First-principles data

Within RPBE at r2SCAN's lattice, a hafnium–oxygen defect pair (Hf_Si–O_i) in α-quartz silica (space group P3221, #154) (defect charge -2, C1 point symmetry) is found to have a bond length O-Si (at the defect) of 1.700 Å.
Within r2SCAN+rVV10, a surface O atom (bonded to Si, and to Hf of the adsorbate; 0.1 Å below the adsorbate-free surface's top heavy atom) beside the adsorbed product of the step O-H* + HfCl4 → O-HfCl3* + HCl on OH–Si(111) with 100% coverage of the atop sites (at a coverage of 0.87/nm²) (remark: an idealized termination; the product may have lower forms) is found to have a bond length O-Si of 1.65 Å and a bond length O-Hf (to the adsorbate) of 1.96 Å.